Simulation summary

| compound | space group | case | method | remark | apparent carrier concentration from the magnitude of the mean Hall coefficient at 295 K [×10²² cm⁻³] | Hall mobility per nm of mean free path at 295 K [cm²/Vs] |
|---|---|---|---|---|---|---|
| tetragonal Na2Au | I4/mcm, #140 | cell and coordinates from the r²SCAN meta-GGA | PBEsol + Boltzmann transport with a constant mean free path | the same calculation in r2SCAN missed its lab check; so anisotropic that a polycrystal's value can lie far from the mean | 4.37 | 0.921 |
| tetragonal ditantalum boride | I4/mcm, #140 | cell and coordinates from the r²SCAN meta-GGA | HSE06 + Boltzmann transport with a constant mean free path | the same calculation in r2SCAN missed its lab check; the lattice has imaginary phonons at 295 K in one or more functionals; so anisotropic that a polycrystal's value can lie far from the mean | 9.94 | 0.507 |
| L12 VRh3 | - | cell and coordinates from the r²SCAN meta-GGA | PBEsol + Boltzmann transport with a constant mean free path | the same calculation in r2SCAN missed its lab check | 7.38 | 0.926 |
| Ca | Im-3m | r2SCAN structure | r²SCAN + Boltzmann transport with a constant mean free path | this method missed its lab check; the lattice has imaginary phonons at 295 K in one or more functionals; the bands' parts of the mean Hall coefficient nearly cancel, so unequal scattering could change even its sign | 4.80 | 1.19 |
| HfPdGe | P21/m | r2SCAN structure, axes b < a < c | LAK + Boltzmann transport with a constant mean free path | the same calculation in r2SCAN missed its lab check; so anisotropic that a polycrystal's value can lie far from the mean | 0.613 | 1.90 |
| alpha-NaHg | - | r2SCAN-relaxed structure, c < a < b | LAK + Boltzmann transport with a constant mean free path | the same calculation in r2SCAN missed its lab check; so anisotropic that a polycrystal's value can lie far from the mean | 1.46 | 2.36 |
| orthorhombic Ag2BiO3 | Pnna, #52 | r2SCAN-relaxed structure, a < b < c | r²SCAN + Boltzmann transport with a constant mean free path | this method missed its lab check; its Fermi surface is small, so slight doping could change this greatly; so anisotropic that a polycrystal's value can lie far from the mean | 0.0433 | 7.89 |
| hexagonal WNiP | P-62m, #189 | cell and coordinates from the r²SCAN meta-GGA | r²SCAN+SOC + Boltzmann transport with a constant mean free path | the same calculation in r2SCAN missed its lab check | 1.29 | 2.74 |
| monoclinic Pt5Se4 | P2_1/c, #14 | r2SCAN cell and atomic positions, with c > a > b | PBEsol + Boltzmann transport with a constant mean free path | the same calculation in r2SCAN missed its lab check | 2.13 | 1.24 |
| tetragonal Zr2Cd | I4/mmm, #139 | cell and coordinates from the r²SCAN meta-GGA | LAK + Boltzmann transport with a constant mean free path | the same calculation in r2SCAN missed its lab check | 1.93 | 2.36 |
| Nb4AlC3 MAX phase | - | cell and coordinates from the r²SCAN meta-GGA | r²SCAN + Boltzmann transport with a constant mean free path | this method missed its lab check; so anisotropic that a polycrystal's value can lie far from the mean | 0.666 | 4.17 |
| CuSe | Cmcm | r2SCAN structure, axes a < b < c | HSE06 + Boltzmann transport with a constant mean free path | the same calculation in r2SCAN missed its lab check; so anisotropic that a polycrystal's value can lie far from the mean | 1.08 | 2.37 |